Formula & Symmetry & Functional & Result \\
\hline
Nb2MoPt & Fm-3m & DFT-HSE06 & density of electronic states g(E) within roughly 0.2 eV on either side of the Fermi level 1.044 states/eV per atom; average band velocity magnitude at EF 3.651 10⁵ m/s \\
Mg2Co3As & R-3m & DFT-r2SCAN & density of electronic states g(E) within roughly 0.2 eV on either side of the Fermi level 0.549 states/eV per atom; spin polarisation near the Fermi level -46.12 %; largest atomic spin magnetic moment 0.970 μB \\